Calculated properties

According to HSE06+SOC, NbCu3Te3S in R3m has a undoped carriers of each sign (900 K) of 2.1e+16 per cm³.

At the r2SCAN+rVV10 level, Ag2MgGeTe4 in I-42m (at 300 K) shows a lattice thermal conductivity of 0.87 W/(m K), an isotopically pure lattice thermal conductivity of 0.88 W/(m K), a lattice thermal conductivity in 100 nm grains of 0.69 W/(m K), a lattice thermal diffusivity of 0.69 mm²/s, an isochoric heat capacity of 1.27 MJ/(m³ K) and a heat capacity weighted anharmonic linewidth percent of frequency of 4.9.

At the r2SCAN level, PdSi3P4 in I-42m shows a largest Pockels coefficient of 0.49 pm/V, a largest n3r of 33.3 pm/V and a largest n3r over the permittivity along the field of 1.69 pm/V.

According to r2SCAN, BiLaSr2O6 in P21/c has an energy above hull of 0.0 meV/atom, a cohesive energy of 5.28 eV/atom, a density of 6.47 g/cm³ and a formation energy with spin-orbit coupling of -2.548 eV/atom.